Simulation summary

We ran r2SCAN+SOC on a Cl₂F₄Rb₂W(010) slab in C2/m (12.3 Å thick film) and found that its electron affinity is 2.73 eV.
We ran vdW-DF2 on a La_Sc center in Cu₂O₄Sc in C2/c (substituted fraction x = 1/4) and found that its net spin moment of the cell is 3.518 μB.
When a V_H⁰ center in HgC₄N₂H₄Br₂ in C2/m (26-atom simulation cell) is calculated with rVV10, the net spin moment of the cell is 1 μB and the largest spin moment on one atom is 0.277 μB.
We ran MVS on an α-OsP₄(010) slab (4.7 Å thick film) and found that its electron affinity is 5.12 eV.
We ran HSE06 on Cu₃Pt₅ in R3̄m and found that its energy of formation is -0.22 eV/atom.
When a V_Fe⁰ center (site 2 of 2) in Fe₂Mg in P6₃/mmc (36-atom simulation cell) is calculated with SCAN+rVV10, the density of states within about 0.4 eV of the Fermi level is 0.785 states/eV per atom, the spin polarisation near the Fermi level is -52.23 %, the net spin moment of the cell is 58.79 μB and the largest spin moment on one atom is 2.825 μB.
When a V_Al⁰ center (next to 5 Al, 5 Co and 4 Ru) in Al₃Co₃CuRu in P4mm (32-atom simulation cell) is calculated with PBEsol (remark: doubtful), the density of states within about 0.4 eV of the Fermi level is 0.780 states/eV per atom, the spin polarisation near the Fermi level is -30.77 %, the net spin moment of the cell is 10.26 μB and the largest spin moment on one atom is 1.714 μB.
When a Cu₄RhZn₅(101) slab in P4/mmm (11.6 Å thick film) is calculated with HSEsol (remark: doubtful: it includes the strain energy of another functional's geometry), the surface energy is 1.79 J/m2.
We ran PET-OMat-S (machine-learned potential) on CaIr2SiGe in I4mm and found that its energy of formation is -0.79 eV/atom.
We ran rMS-RPBEl on a Sn_Si center (site 2 of 2) in beta-B₃Si (substituted fraction x = 1/8) and found that its substitution energy is 1.13 eV.
When a CaPPt(001) slab in P2₁3 (9.3 Å thick film) is calculated with r2SCAN+SOC, the surface energy is 1.06 J/m2.
We ran r2SCAN on an Au_Cu⁰ center in AuCu₂Zn in P4/mmm (32-atom simulation cell) and found that its mean outward shift of the defect site's first shell of neighbours is 0.059 Å and its largest shift of a host atom is 0.091 Å.
When a Si_Ge⁰ center (6-fold site) in Ge₃HfN₈Si₂ in C2/m (28-atom simulation cell) is calculated with HSE06, the calculated widest gap near the Fermi level is 2.265 eV and the calculated gap between filled and empty levels is 2.265 eV.
We ran HSE06 on AsBaF in C2/m and found that its density of states within about 0.2 eV of the Fermi level is 0.084 states/eV per atom.
We ran r2SCAN+D4 on a GaHRbSb(112̄0) slab in P3m1 (6.5 Å thick film) and found that its ionization energy is 3.87 eV.
We ran r2SCAN on a Nb_Zr center (8-fold site) in MnSb₃Zr₅ in P6₃/mcm (substituted fraction x = 1/20) and found that its lattice constant a is 8.650 Å, its lattice constant c is 5.822 Å, its mean distance from the doped site to its 8 nearest neighbours is 3.003 Å and its change in volume per atom is -0.713 %.
We ran GW (G0W0@r2SCAN) on vanadium substituting for sulfur in O₃S in P2₁/c (substituted fraction x = 1/8) and found that its calculated gap between filled and empty levels is 3.312 eV.
We ran HSE06 on a NbNi₂(001) slab in Cmcm (11.0 Å thick film) and found that its work function is 4.60 eV.
When an As_Ge center (next to 2 Ge and 2 Si) in Ge₃Si₇Sn₂ in Cm (substituted fraction x = 1/9) is calculated with vdW-DF3-opt2 (remark: doubtful: it includes the strain energy of another functional's geometry), the substitution energy is 0.47 eV.
When a Ni₇Zr₂(001) slab in C2/m (11.9 Å thick film) is calculated with r2SCAN, the surface energy is 2.37 J/m2.
When CoMo₄Ta₅ in P4/mmm is calculated with EAM (force field), the lowest optical phonon at the zone centre (negative if imaginary) is 51.23 cm⁻¹.
We ran MS0 on a sheet of In2SiS3 in P-1 (2 layers) and found that its ionization energy is 4.96 eV.
We ran HSE06+D3 on a 2D slab of AsAuTe in Pca2₁ (2-layer stack) and found that its calculated band gap is 0.87 eV.
We ran HSE06 on a neutral O vacancy (site 2 of 4) in SrSnO3 in C2221 (40-atom cell) and found that its mean outward shift of the defect site's first shell of neighbours is -0.047 Å and its largest shift of a host atom is 0.262 Å.